Calculated properties

compound	symmetry	case	method	remark	result
dibarium trisilicate (Ba$_2$Si$_3$O$_8$)	P2$_1$, #4	point defect V$_\text{O}$, site 2a at 0.5 0.36 0.71, in the growth that favours it most	r2SCAN with HSE06 band edges	further charges may be stable	defect formation energy E^f for a mid-gap Fermi level 0.85 eV
monoclinic hafnium oxide	P2$_1$/c, #14	Al$_\text{Hf}$-Y$_\text{Hf}$ complex	r2SCAN	-	metastable (1-/2-) CTL above the VBM 0.64 eV
Bi(TeO3)I	P21/c	(100) surface, ending in I over Te, from the bulk band edges	r2SCAN+rVV10	-	E$_{vac}$ − E$_{VBM}$ 6.5 eV
Ag$_2$CdSiTe$_4$	I-42m, #121	point defect Sm$_\text{Cd}$, in the growth that favours it most	r2SCAN+rVV10 with HSE06 band edges	-	defect formation energy E^f for a mid-gap Fermi level 1.61 eV